First-principles data

Formula; Symmetry; System; Theory; Remark; Result
InGa5Al2P8; R3m; -; r²SCAN; -; CBM effective mass 0.33 m_e
Sr2AlNbO6; Fm-3m; -; r²SCAN; without LO-TO splitting; top zone-centre optical mode 848 cm-1
HfSn3O8 (hafnium tin oxide); No. 6; -; GGA-PBEsol; -; "ρ_calc 6.628 g/cc; average nearest-neighbor distance 2.055 Å; a-axis lattice constant 3.981 Å; unit-cell parameter b 3.981 Å; cell parameter along the c axis 10.47 Å; lattice parameter β (conventional cell) 90.14 deg"
Sr2MgBN3; No. 123; -; r2SCANh; -; calculated minimum direct band gap 1.811 eV
Rb4SnPbAs4 (rubidium tin lead arsenide); No. 23; -; GGA-PBEsol; -; incompressibility 18 GPa
ordered Cd0.75Zn0.25O; No. 215; -; MACE-MPA-0+D3(BJ) (machine-learned potential); -; minimum optical phonon frequency ω_min at the Γ point (imaginary modes negative) 68.95 cm-1
intermetallic Ca2AuCu; No. 123; -; GGA-PBEsol; -; "minimum optical phonon frequency ω_min at the Γ point (imaginary modes negative) 29.96 cm-1; basal-plane ρe-ph at 300 K 12.10 μΩ·cm; e-ph resistivity at 300 K (I ∥ c) 12.14 μΩ·cm; electron-phonon coupling parameter 0.403; electron mean free path (EMFP) at 300 K 7.819 nm"
LaSb2O4Br; No. 123; -; HSE; -; "ρ_calc 6.328 g/cc; average nearest-neighbor distance 2.370 Å; a-axis lattice constant 3.864 Å; cell parameter along the c axis 9.252 Å; mean distance d_avg of the 4 nearest atoms from the Sb site 2.175 Å"
Ga4PAs2Sb; R3m; -; GFN1-xTB (tight binding); -; mean atomic volume 24.8 Å³ per atom
orthorhombic silicon(IV) sulfide; -; -; DD-r2SCANH; -; calculated band-gap energy 4.82 eV
intermetallic VPt3; No. 221; -3% axial strain in the [001] direction; r²SCAN; -; minimum optical phonon frequency ω_min at the Γ point (imaginary modes negative) 105.9 cm-1
V4GaSnC2 (vanadium gallium tin carbide); No. 187; fixed V4GaGeC2 cell; GGA-PBEsol; -; minimum optical phonon frequency ω_min at the Γ point (imaginary modes negative) 99.37 cm-1
Cs2IF; No. 123; -; PET-OMAD-S (machine-learned potential); -; mean atomic volume 45.5 Å³ per atom
ordered In1.5Al0.5PN; No. 35; -; rev-vdW-DF2; -; density of electronic states g(E) within roughly 0.2 eV on either side of the Fermi level 0.093 states/eV per atom
BaMnGa2Ge; P4/mmm; -1.2% biaxial strain in the (100) plane; GGA-PBEsol; -; "density of electronic states g(E) within roughly 0.2 eV on either side of the Fermi level 0.388 states/eV per atom; E_strain 4.322 meV atom⁻¹; mean in-plane stress (negative in compression) -2.956 GPa"
CsNaCdTe2; I-4m2; -; GGA-PBEsol; -; "elastic stiffness coefficient c13 10.72 GPa; elastic stiffness coefficient c33 25.95 GPa; elastic stiffness coefficient c44 8.72 GPa; VRH Poisson's ratio 0.261; polycrystalline P-wave velocity 2.535 km s⁻¹; shear sound speed (polycrystalline) 1.442 km s⁻¹"